Calculated properties

formula & symmetry & system & method & remark & result \\
\hline
SnAu$_2$Sb (11$\bar{2}$0) surface & R3m & 6.2 Å slab & HISS+SOC & doubtful: it includes the strain energy of another functional's geometry & surface energy 0.45 J/m2 \\
Ba2Pt3PdGa4 & C222 & neutral Pt-on-Ga antisite (site 2 of 3), 30-atom cell & GGA-PBEsol & - & density of states within about 0.4 eV of the Fermi level 0.502 states/eV per atom \\